{"formula": "Li2PbTeO6", "sg": "R3", "xc": "LDA", "remark": "doubtful", "directional harmonic mean hole mass ⟨1/mh*⟩⁻¹ [m0]": 2.002}
{"formula": "ordered LiCl0.25I0.75", "sg": "P3m1, no. 156", "xc": "r2SCAN+rVV10", "directional harmonic mean hole mass ⟨1/mh*⟩⁻¹ [m0]": 1.125}